Task: estimate the HSE06 hybrid DFT result for the Pb4SnS4Se (010) surface (#44) (film thickness 5.9 Å).
Answer: EA 2.7 eV

Q: What does r2SCAN meta-GGA give for a Co substitutional on Cr in MgMnCr4Se8 (#119) (substituted fraction x = 1/8)?
A: The total magnetic moment per cell is 31 μ_B and the maximum site-projected spin moment is 4.361 μ_B.

Task: estimate the PBEsol+DMFT result for Mn2Fe3Ga3 (#47).
Answer: largest persistent d-electron local moment in the paramagnet 2.812 μ_B and largest instantaneous d-electron local moment 3.160 μ_B

Task: estimate the HSE06 hybrid DFT result for a Nb substitutional on Ta in Ti3TaIn2 (#123) (substituted fraction x = 1/4).
Answer: density of states N(E) averaged over approximately EF ± 0.4 eV 0.509 states/eV per atom

Q: What does HSE06 hybrid DFT give for a S substitutional on O (4-fold site) in BaSiP2O8 (#12) (substituted fraction x = 1/24)?
A: The substitutional energy is 3.4 eV.

Task: estimate the HSE06 hybrid DFT result for ordered AlP0.5As0.5 (#29).
Answer: computed widest DOS gap near the Fermi level EF 1.348 eV and computed occupied-unoccupied gap 1.348 eV

Task: estimate the PET-OMat-S+D3(BJ) (machine-learned potential) result for MgCdZn2TeSe3 (#6).
Answer: transverse elastic wave velocity in the polycrystal 1.909 km s⁻¹ and Debye temperature from elastic constants 214.3 K

Q: What does r2SCAN meta-GGA give for Mn2Fe2PdNi3 (#123)?
A: The atomic volume is 12 Å³/atom.